We ran HSE06 on Rb3Ag2HP4O14 (No. 2) and found that its magnitude of the largest Ag magnetic moment within atomic spheres is 0.55 Bohr magnetons.
When Fe3F8·2H2O (P-1) is calculated with r2SCAN+U, the second-order elastic constant C45 is -5.9 GPa, the second-order elastic constant C46 is 1.0 GPa and the second-order elastic constant C56 is 1.4 GPa.
When HfRh2Ir (No. 123) is calculated with r2SCAN, the DOS at E_F is 0.73 per eV per atom.
We ran r2SCAN on La8Ag (I4/mmm) and found that its Bader volume averaged over La sites is 33.9 Å3 and its Bader volume averaged over Ag sites is 34.9 Å3.
When LaAgBi2 (No. 129) is calculated with r2SCAN+rVV10, the Fermi-level DOS projected onto La 5d orbitals (per eV per La atom) is 0.22, the Fermi-level DOS projected onto La 4f orbitals (per eV per La atom) is 0.098, the Fermi-level DOS projected onto Ag 4d orbitals (per eV per Ag atom) is 0.047, the Fermi-level DOS projected onto Bi 6s orbitals (per eV per Bi atom) is 0.017 and the Fermi-level DOS projected onto Bi 6p orbitals (per eV per Bi atom) is 0.38.
When Rb2Li2ThS4 (C2/m) is calculated with r2SCAN+rVV10, the CBM effective mass is 0.99 m₀.
We ran r2SCAN on Hf2ZrFeCu2Al3 (No. 38) and found that its Bader volume averaged over Hf sites is 15.1 Å3, its Bader volume averaged over Zr sites is 14.9 Å3, its Bader volume averaged over Fe sites is 24.7 Å3, its Bader volume averaged over Cu sites is 22.0 Å3 and its Bader volume averaged over Al sites is 10.5 Å3.
When TlGeAsTe3 (P21/m) is calculated with r2SCAN+rVV10, the ΔH_f is -0.10 eV/atom.